Simulation summary

1. low-density amorphous InGaZnO₄ (5.24 g/cm³), O atom (neighbours Ga at 1.85 Å (which has 4 O), Zn at 1.98 Å (4 O), Zn at 2.00 Å (4 O), Zn at 2.29 Å (4 O); 2.15 Å from the defect) at an O vacancy (charge +2; the missing O was bonded to 1 Ga and 2 Zn; nearest metals Zn at 1.9 Å, Zn at 2.0 Å, Ga at 2.2 Å, Zn at 3.3 Å and Ga at 3.5 Å): LAK with a full core hole on r2SCAN geometries (remark: such values missed their lab check; a learned potential made the glass) shift of the onset of the O K-edge absorption (relative to the same atom without the defect) 0.13 eV, shift of the centroid of the O K-edge absorption (relative to the same atom without the defect) 0.09 eV